Fe5Rh6Pt [Cmmm]
functional: r2SCAN
N_3d(EF) of Fe in states/(eV·Fe atom): 0.37
N_4d(EF) of Rh in states/(eV·Rh atom): 0.38
N_5d(EF) of Pt in states/(eV·Pt atom): 0.97